When Tl4GeS4 (monoclinic) is measured, the density is 6.74 g/cm³ (directly measured density). When Tl4GeS4 (space group Cc, #9) is calculated with r2SCAN meta-GGA, the mass density is 6.55 g/cm³, the energy above the convex hull of competing phases is -26 meV atom⁻¹ and the cohesive energy per atom is 3.18 eV per atom.
When CsTlY2Se4 (space group P2/m, #10) is calculated with r2SCAN+rVV10, the mass density is 5.68 g/cm³ and the cohesive energy per atom is 4.64 eV per atom.
When Cs5Au3Sn2 (space group P-4, #81) is calculated with r2SCAN meta-GGA, the mass density is 5.11 g/cm³ and the cohesive energy per atom is 2.34 eV per atom.
We ran DFT (PBE) on CaLa2O4 (space group R-3m) and found that its mass density is 5.57 g/cm³ and its cohesive energy per atom is 6.46 eV per atom.